Calculations on Y$_{3}$InO (space group No. 221) with SG4 yield a density of states within about 0.2 eV of the Fermi level of 0.562 states/eV per atom, a shear modulus (Hill average) of 53.05 GPa, a Young's modulus (Hill average) of 132.6 GPa, an elastic constant C11 of 158.1 GPa, an elastic constant C12 of 53.25 GPa and an elastic constant C44 of 53.47 GPa.